Calculated properties

PBEsol predicts that W diffusion along the Σ17 (530)[001] symmetric tilt grain boundary in bcc Mo (remark: the same calculation in r2SCAN missed its lab check; may depend on the cell's width) has an activation energy difference relative to bulk diffusion, along the easiest direction of -1.79 eV and a minimum Q_gb plus segregation energy, relative to lattice diffusion of -1.79 eV. RPBE on rescaled r2SCAN geometries gives Ta2Si (space group I4/mcm, no. 140) (remark: not checked against measurements) an area-normalized bulk ballistic conductance G_bal/A along [010] at room temperature of 0.401 ×10¹⁵ S/m². r2SCAN gives the O_i-P_Ge associate in zinc-blende Si0.5Ge0.5 (space group F-43m, no. 216) (an ordered alloy, charge +1, Cs symmetry, local vibrational mode: the 4th highest of 7) a kinetic energy distribution (KED) fraction for the P atom in the defect of 0.23, a squared amplitude of the normalized mass-weighted eigenvector on a Si atom 1.60 Å from the defect O of 0.15, a kinetic energy fraction of the mode localized on a Si atom near the defect of 0.11, a squared amplitude of the normalized mass-weighted eigenvector on a Si atom 2.29 Å from the defect P of 0.10, a fraction of the mode's kinetic energy on a Si atom 2.37 Å from the defect's P atom (larger fraction of 2 such atoms) of 0.05 and a mode KE fraction on one Si at 2.37 Å from defect P (lower of 2 values) of 0.05. r2SCAN on r2SCAN+rVV10 geometries predicts that an unsupported 6-cation-layer Hf0.5Zr0.5O2 (-111) slab cleaved from the monoclinic P21/c phase (Hf and Zr in alternate planes, with 2 H2O taken up on each face, doped with 2 Y for Hf and 1 O vacancy per 44 Å² cell, dopants in the middle layers) (remark: not checked against measurements) has a ΔE_sol (host + bixbyite Y2O3 → doped host + monoclinic HfO2) of 0.724 eV per Y. HSE06 predicts that interstitial H near the Al2O3/GaAs(001) interface, the GaAs being As-terminated (GaAs side, 1.0 Å from interface 2, where Al2O3 meets the lower As-terminated (001) surface of GaAs, binds to 1 As in charge state +1 and to 1 As in charge state -1) (remark: one site in one model; a metastable level; this method missed its lab check) has a thermodynamic charge-state transition energy (+1/0) from the valence band top of GaAs of 1.09 eV, an energy from the +1/0 defect transition level up to the GaAs CBM of 0.16 eV, an E(+1/0) − E_V, with E_V of amorphous Al2O3 of 4.74 eV, a depth of the (+1/0) defect level below the conduction band edge of amorphous Al2O3 of 0.70 eV, a thermodynamic charge-state transition energy (0/-1) from the valence band top of GaAs of 0.61 eV and an energy from the 0/-1 defect transition level up to the GaAs CBM of 0.64 eV. HSE06 predicts that Ru_In in c-In2O3 (In site, CN = 6 (O), d_avg = 2.18 Å, M = 3 μB (q = +2), 2 μB (q = +1)) has an E(2+/+) - E_VBM of 1.34 eV and an E_CBM - E(2+/+) of 1.27 eV. HISS gives an O vacancy with added 2 H near the interface of SiO2 on Si(001) (model 3) (5.6 Å deep in a-SiO2, measured from interface 1) (remark: one site in one model; shallow levels aren't counted; includes a wider rearrangement of the stack) a stable charge state throughout the Si band gap of 0.00 e. r2SCAN+rVV10 with HSE06 band edges predicts that Sc on Zn's site in ZnTe (space group F-43m) (with the pure elements as reservoirs) (remark: not checked against measurements) has a formation energy (E_F = E_g/2) of -0.74 eV and an equilibrium charge state for a mid-gap Fermi level of 1 e. HSE06 + one-dimensional multiphonon theory gives Cr_Ti in anatase TiO2 (total magnetic moment 1 μB for q = +1 and 2 μB for q = 0) (remark: the host also self-traps holes; such values missed their lab check badly, and real capture can be far faster) a direct non-radiative multiphonon capture cross-section for holes at room temperature, defect initially in charge state 0 of 3.9e-16 cm², a direct non-radiative multiphonon capture cross-section for holes at 150 K, defect initially in charge state 0 of 5.4e-16 cm², a direct non-radiative multiphonon capture cross-section for holes at 450 K, defect initially in charge state 0 of 3.3e-16 cm², a hole capture coefficient C_p at room temperature by direct multiphonon capture, initial charge state 0 of 3.8e-09 cm³/s and an activation energy of the hole capture cross section near 300 K for charge state 0 of -0.01 eV. RPBE on r2SCAN geometries gives interstitial Pd diffusion in CoSi2 (space group Fm-3m, no. 225) (remark: not checked against measurements; a structure wasn't relaxed in its final electronic state) a 3D migration barrier of 2.55 eV, a solution energy at the highest saddle point, relative to bulk Pd of 2.54 eV, an energy cost of the true interstitial over the most stable form, where it replaces a host atom on its site of 0.48 eV and a migration barrier for purely interstitial diffusion, without occupying a host lattice site of 3.78 eV. r2SCAN ΔSCF on r2SCAN+rVV10 geometries predicts that an N atom (in a molecule with no bond to the surface; bonded to 3 C; one of 2 alike) of intact adsorbed 1,3-dimethylimidazol-2-ylidene on Si(100)-(2×1) with every dimer capped by one OH and one H, the OH groups aligned on one side of the row (adsorption density 0.85 nm⁻²) (remark: the surface is metastable, as it has a lower form; at best metastable, as a reacted form is lower; less sure, as electrons probably drifted into a level that the hole pulls down) has a binding energy E_b of the nitrogen 1s level with respect to the vacuum level of the surface without adsorbates (calibrated to one measured line) of 406.03 eV. LAK on r2SCAN geometries gives an O atom (bonded to 3 Ga; 2.92 Å from the defect) at an O vacancy holding two H (charge +2; as one H on metal and a hydroxyl; the missing O was bonded to 1 In, 1 Ga and 1 Zn; nearest metals Ga at 2.1 Å, Zn at 2.2 Å, In at 2.7 Å, Ga at 2.8 Å and Zn at 3.1 Å) in a-InGaZnO (In:Ga:Zn = 1:4:1) (remark: such values missed their lab check; a learned potential made the glass; the sign means little, as η is near 1) a nuclear quadrupole coupling constant C_Q of ¹⁷O of 3.53 MHz. r2SCAN gives the V_Ga-Si_Ga associate in GaN (total magnetic moment 2 μB for q = 0 and 1 μB for q = -1) (remark: the spin is unsure; from an extrapolated curve; such barriers missed their lab check, and real ones can be far lower) a classical electron-capture energy barrier from the crossing of the configuration-coordinate curves, initial charge 0 of 1.19 eV. RPBE predicts that a 4-atom Ti cluster on bare NiAl(110) (unreacted with the surface) (remark: the same calculation in r2SCAN+rVV10 missed its lab check) has an energy of the heaped or upright form relative to the flat-lying form of 1.02 eV. r2SCAN with semicore states gives a Zn atom (bonded to 4 O at 1.88 to 2.07 Å) in amorphous GaZnO_x (Ga/Zn = 1/1) (quenched, defect-free, sample ID 7) (remark: such values missed their lab check; a learned potential made the glass; the sign means little, as η is near 1) a C_Q(⁶⁷Zn) of 28.6 MHz. PBEsol + harmonic transition-state theory on rescaled r2SCAN geometries and vibrations predicts that interstitial I diffusion in Al (space group Fm-3m, no. 225) (host Al pushed off its site and replaced by I in the relaxed initial state) (remark: not checked against measurements; the small cell strains the interstitial, raising its energy; the small cell strains the saddle, raising its energy; one saddle of the network is mostly a move of host atoms, with an assumed prefactor; a lower path may have been missed; most of the impurity would be trapped at vacancies, so a measured diffusivity would be lower; reaching this path from the most stable site may cost more) has a log10 of the diffusion coefficient in m²/s at 100 °C of -19.9, a log10 of the diffusion coefficient in m²/s at 400 °C of -14.7, a log10 of the diffusion coefficient in m²/s at 800 °C of -12.3, an effective activation energy of diffusivity, −k_B d(ln D)/d(1/T), at 400 °C of 0.87 eV and a common logarithm of the diffusion frequency factor D₀ in m²/s at 400 °C of -8.2. HISS gives Mg_Sn in tetragonal rutile SnO2 (total magnetic moment 1 μB for q = -1 and 0 μB for q = -2) (remark: such barriers missed their lab check, and real ones can be far lower) a classical electron-capture energy barrier from the crossing of the configuration-coordinate curves, initial charge -1 of 0.09 eV, a ΔE_b for e⁻ capture (Marcus), initial charge state -1 of 0.10 eV and a Marcus-theory energy barrier to hole capture, initial charge -2 of 0.04 eV. r2SCAN-D4/SMD//B3LYP-D4 predicts that the cleavage of the Si–Si bond in the Si cluster model SiH(SiH3)2-SiH3 by aqueous HF2⁻ (microsolvated by 6 extra waters, 1 mol/L etchant, associative route) (remark: this method missed its lab check; no saddle was found, so a constrained structure stands in for it) has a ΔG(separated reactants → TS2) for Si–Si bond cleavage at 25 °C of 136.6 kJ mol⁻¹. HISS gives O-deficient site (V_O) with 2 F added, close to the a-ZrO2/a-Al2O3 interface (0.1 Å deep in a-Al2O3, measured from interface 1) (remark: one site in one model; shallow levels aren't counted; a nearby site is lower; a lower state of another sort isn't counted; includes a wider rearrangement of the stack; its depth differs with its charge) an equilibrium charge state for E_F = E_VBM of a-ZrO2 of 2 e and a charge state of lowest formation energy at the conduction band minimum of amorphous ZrO2 of 0.00 e. r2SCAN+rVV10 predicts that an O atom (in BHO; bonded to H and B; accepting an H bond from O, donating an H bond to O) of the adsorbed product of the step O-H* + O-B(OH)2* → (O)2B(OH)* + H2O (earlier: BCl3 binds at O-H and loses Cl as HCl, then H2O replaces the grafted group's Cl with OH, releasing HCl (twice)) on a-SiO2 (4.1 OH/nm²) (adsorption density 0.69 nm⁻²) (remark: one small patch, and a learned potential made the glass; the surface is metastable, as it has a lower form; the product may have lower forms) has an O-H bond distance of 0.97 angstrom, an O-B bond distance of 1.36 angstrom, a H-bond distance as acceptor, measured to the H on the donor O of 2.13 angstrom, a hydrogen-bond distance from the donated H to the O acceptor of 1.88 angstrom and a height relative to the topmost heavy atom of the surface before adsorption of 0.4 angstrom. HSE06 ΔSCF on r2SCAN geometries gives an O atom (neighbours In at 2.13 Å (which has 5 O), In at 2.16 Å (5 O), In at 2.20 Å (6 O), In at 2.42 Å (6 O); 3.38 Å from the defect) at an O vacancy holding two H (charge 0; as two H on metals; the missing O was bonded to 2 In and 1 Zn; nearest metals Zn at 2.0 Å, In at 2.2 Å, In at 2.5 Å, Zn at 2.7 Å and In at 3.5 Å) in amorphous InZnO_x (In/Zn = 5/1) (remark: not checked against measurements; a learned potential made the glass; includes a lasting rearrangement of the glass) an O 1s core-level binding energy shift relative to the O average in the defect-free film of -0.10 eV. HISS gives Ga_As near the Al2O3/cation-terminated In0.5Ga0.5As(001) interface (In0.5Ga0.5As side of interface 2 between the lower cation-terminated In0.5Ga0.5As(001) surface and Al2O3, depth 0.7 Å, site bonded to 2 Ga and 2 In) (remark: one site in one model; a metastable level in HSE06; includes a wider rearrangement of the stack; the defect moves or rebonds away from this site; not converged with the cell's size; the same calculation in HSE06 missed its lab check) a thermodynamic charge-state transition energy (+2/+1) from the valence band top of In0.5Ga0.5As of 0.84 eV and a thermodynamic charge-state transition energy (+1/0) from the valence band top of In0.5Ga0.5As of 0.56 eV. binary-encounter-Bethe (BEB) theory on G0W0 levels//ωB97X-D3(BJ) gives gaseous RuF2Cl2 (name: dichlorodifluororuthenium) (remark: not checked against measurements; a ground state's spin is unsure) a Maxwell-averaged electron ionisation rate coefficient ⟨σv⟩ at T_e = 2 eV of 1.8e-16 m³/s, a Maxwell-averaged electron ionisation rate coefficient ⟨σv⟩ at T_e = 3 eV of 1.8e-15 m³/s, a Maxwell-averaged electron ionisation rate coefficient ⟨σv⟩ at T_e = 5 eV of 1.4e-14 m³/s and a Maxwell-averaged electron ionisation rate coefficient ⟨σv⟩ at T_e = 10 eV of 8.3e-14 m³/s. rev-vdW-DF2 predicts that the elementary step AlCl3* → AlCl2* + Cl* on CoAl(110) (Al/Co termination, CH2CHCH2 precoverage 3.3 nm⁻²) (slab area 0.91 × 10⁻¹⁴ cm² per cell) (remark: this method missed its lab check on clean surfaces' barriers; the barrier may be too high, as the path starts above the reactants' lowest state; the saddle has no imaginary mode on a rigid slab; the layer rearranges into a higher form than its reference, and a lower one may exist) has a reaction barrier measured from the adsorbed reactant of 0.66 eV and a transition-state energy relative to the gas-phase reactant of -1.65 eV. DD-PBE0 on HSE06 geometries predicts that the H_i-F_O associate in θ-Al2O3 (charge +1, spin 1/2, on the O site with 3 Al at a mean 1.83 Å, about C1 symmetry, nucleus: H with 1 O at 1.44 Å, part of the defect and with the most spin) (remark: this charge is never the stable one) has a ¹H isotropic hyperfine coupling constant of 799 MHz, an electron–nuclear dipolar coupling A_dip of ¹H (A∥ = A_iso + 2A_dip) of 11.7 MHz and an atomic spin population (Voronoi partitioning) of 0.511 electrons. r2SCAN predicts that an O atom (bonded to 1 Ga and 2 Zn; 2.97 Å from the defect) at an O vacancy (charge 0; the missing O was bonded to 2 Ga and 2 Zn; nearest metals Ga at 1.3 Å, Zn at 1.8 Å, Zn at 2.0 Å, Ga at 2.4 Å and Ga at 3.2 Å) in a-InGaZnO (In:Ga:Zn = 1:2:1) (remark: such values missed their lab check; a learned potential made the glass; includes a lasting rearrangement of the glass) has a nuclear quadrupole coupling constant C_Q of ¹⁷O of 4.67 MHz and an EFG tensor asymmetry of 0.72. rev-vdW-DF2//r2SCAN+rVV10 predicts that the reaction NH2(g) + H* → NH3(g) (abstraction by a radical) at a surface Si atom on H/3C-SiC(001)-2×1 (slab model with a 1.52 nm² lateral cell) (remark: r2SCAN+rVV10 missed its lab check on barriers; a higher saddle may lie on the way) has an E_TS − E(separated reactants) of -0.19 eV and a reverse barrier from the adsorbed products of 1.15 eV. transition-state theory on r2SCAN+rVV10 gives a single In adatom at a B step (with a triangular microfacet) of Ir(111) (remark: this method missed its lab check on barriers; the program warned about an electronic state; only a scale, as the barrier is under 3 kT) a downhill hop rate across the step edge, per path, 400 °C of 6.5e+10 s⁻¹. r2SCAN predicts that vacancy-compensated P21/c HfO2 with 6.25 cation% Y and 1.56% of the O sites empty (dopants filling adjacent cation layers in sequence, layer normal along c of the polar phase) (Hf30Y2O63 supercell, zero stress) (remark: not checked against measurements) has a ΔE vs. Pca2_1 of -52.9 meV per formula unit. HSE06 on r2SCAN geometries gives an O atom (neighbours Ga at 1.98 Å (which has 3 O), In at 2.17 Å (5 O), Zn at 2.17 Å (3 O), In at 2.21 Å (6 O); 2.8 Å from the defect) at an O vacancy with one H 3.4 Å away (charge 0; as H on metal; the missing O was bonded to 3 In and 1 Zn; the metals nearest to the vacant site are Ga at 1.7 Å, In at 1.8 Å, In at 2.3 Å, Zn at 2.9 Å and In at 3.6 Å) in amorphous In-Ga-Zn oxide (In:Ga:Zn = 2:1:1) (remark: a learned potential made the glass; this form is never the stable one in HSE06) a s-orbital spin population in the atom's PAW sphere of 0.009 electrons and an atomic p spin population (PAW sphere) of 0.056 electrons. r2SCAN+rVV10 gives a Zn adatom on bare GaAs(110) (non-reacted adsorption configuration) (remark: this method missed its lab check) an atomic binding energy to the surface, referenced to the atom in vacuum (positive if bound) of 1.02 eV. HSE06-D3(BJ)//r2SCAN+rVV10 gives the etch step Br2(g) → Br (on 1 Hf and 1 O) + Br (on 1 Hf) (Br2 breaking its Br-Br bond) on bare amorphous HfO2 (1.19 nm² cell) (remark: not checked against measurements; a lower path may exist; one patch of a glass that a learned potential made) a ΔE‡ relative to the initial state of 0.07 eV, an E_TS − E_separated reactants of -0.99 eV, a backward reaction barrier of 0.25 eV and a maximum energy climb along the reaction path, from any state to a later one of 0.07 eV.